3C-SiC (space group F-43m), O on C's site, net spin 0 μB at charge +2 and 1 μB at charge +1 by HISS (remark: such barriers missed their lab check, and real ones can be far lower) => ΔEb for electron capture, q = +2 (classical, from potential energy curves along the configuration coordinate) 0.11 eV, Marcus-theory energy barrier to electron capture, initial charge +2 0.10 eV
CdTe, substitutional antimony on the cadmium site, M_tot = 0 μ_B at q = +1, M_tot = 1 μ_B at q = 0 by HISS (remark: one vibration describes it poorly; such barriers missed their lab check, and real ones can be far lower) => ΔEb for electron capture, q = +1 (classical, from potential energy curves along the configuration coordinate) 0.06 eV
anatase TiO2 (space group I41/amd), titanium monovacancy, spin state with total moment 2 μB for defect charge 0 and 1 μB for defect charge -1, metastable form of the defect at charge -1 by HISS (remark: one charge is never the lowest (negative U); such barriers missed their lab check, and real ones can be far lower) => ΔEb for electron capture, q = 0 (classical, from potential energy curves along the configuration coordinate) 0.01 eV, Marcus-theory energy barrier to electron capture, initial charge 0 0.00 eV
AlN, substitutional lithium on the aluminum site, M_tot = 1 μ_B at q = -1, M_tot = 0 μ_B at q = -2 by r2SCAN (remark: such barriers missed their lab check, and real ones can be far lower) => ΔEb for electron capture, q = -1 (classical, from potential energy curves along the configuration coordinate) 2.23 eV, Marcus activation energy for hole capture by the defect in charge state -2 0.21 eV
beta-Ga2O3 (space group C2/m), substitutional arsenic on the gallium site, Ga site with O coordination number 6 and average bond distance 2.00 Å, supercell moment 1 μB for charge +1, 0 μB for charge 0, metastable atomic arrangement for charge +1 by HSE06 (remark: one charge is never the lowest (negative U); from an extrapolated curve; such barriers missed their lab check, and real ones can be far lower) => ΔEb for electron capture, q = +1 (classical, from potential energy curves along the configuration coordinate) 0.02 eV
sapphire (Al2O3), platinum interstitial, spin state with total moment 0 μB for defect charge 0 and 1 μB for defect charge -1, metastable form of the defect at charge 0 by DD-r²SCAN (remark: one charge is never the lowest (negative U); one vibration describes it poorly; from an extrapolated curve; such barriers missed their lab check, and real ones can be far lower) => ΔEb for electron capture, q = 0 (classical, from potential energy curves along the configuration coordinate) 0.00 eV, Marcus-theory energy barrier to electron capture, initial charge 0 0.02 eV
wurtzite GaN (space group P63mc), O on N's site next to interstitial H, net spin 1 μB at charge +1 and 0 μB at charge 0, in a metastable form at charge +1 by r2SCAN (remark: one charge is never the lowest (negative U); the pair isn't bound at some charges; such barriers missed their lab check, and real ones can be far lower) => ΔEb for electron capture, q = +1 (classical, from potential energy curves along the configuration coordinate) 0.10 eV, Marcus-theory energy barrier to electron capture, initial charge +1 0.20 eV, Eb,p (classical, CC diagram, q = 0 before capture) 0.01 eV, Marcus activation energy for hole capture by the defect in charge state 0 0.02 eV
monoclinic ZrO2, substitutional antimony on the zirconium site, M_tot = 0 μ_B at q = +1, M_tot = 1 μ_B at q = 0 by HISS (remark: one charge is never the lowest (negative U); the carrier changes its orbital on the way; from an extrapolated curve; such barriers missed their lab check, and real ones can be far lower) => ΔEb for electron capture, q = +1 (classical, from potential energy curves along the configuration coordinate) 0.00 eV